Simulation summary

| compound | system | method | remark | E_seg, energy with the dopant at the segregated site minus that with it at the film center [eV per Ta] |
|---|---|---|---|---|
| free-standing (-111) slab of monoclinic (P21/c) ZrO2 with 6 cation layers | bare, outermost cation layer doped with 1 Ta on Zr and 1 N on O sites per 44 Å² cell | LDA on r2SCAN+rVV10 geometries | the same calculation in r2SCAN+rVV10 missed its lab check | -0.390 |
| free-standing rutile (P42/mnm) TiO2(110) slab with 6 cation layers | 2×1 cell, bare faces, 1 tantalum in place of titanium and 1 nitrogen in place of oxygen per 38 Å² cell, dopants in the first cation layer from the surface | LDA on r2SCAN+rVV10 geometries | the same calculation in r2SCAN+rVV10 missed its lab check | -0.423 |